crystal; symmetry; system; method; remark; change in unrelaxed cleavage energy per C atom with respect to the pristine crystal [eV]; peak cohesive stress in unrelaxed cleavage, approximated by the stress at r2SCAN's peak-stress opening [GPa]; relative shift of the maximum traction from the pure-crystal value, estimated at the opening of maximum traction in r2SCAN [%]
AlN; P6_3mc; (10-10) cleavage through a layer of substitutional C on Al sites, wurtzite phase, C areal density 1.62 nm⁻², i.e. 1 per 4 in-plane primitive cells, no net charge, cleavage between atomic layers separated by 1.79 Å, mixed Al/N termination on each side; r2SCAN+rVV10 on r2SCAN geometries; not checked against measurements; -1.54; 47.3; 4.3